{"formula": "Zn2Rh4HfSi", "sg": "P4/mmm", "xc": "DFT (r2SCAN)", "lattice parameter a [angstrom]": 4.177, "c-axis lattice parameter [angstrom]": 6.381}